Within r²SCAN, LiEuAs (space group P63/mmc) is found to have a formation energy of -1.20 eV per atom.